Calculated properties

| crystal | symmetry | method | spontaneous magnetization [T] | spin polarization P at the Fermi energy [%] |
|---|---|---|---|---|
| FrMo2O6 | No. 227 | r2SCAN+U | 0.084 | 100 |
| PbFe2PaO8 | No. 119 | r2SCAN+U | 0.011 | 4 |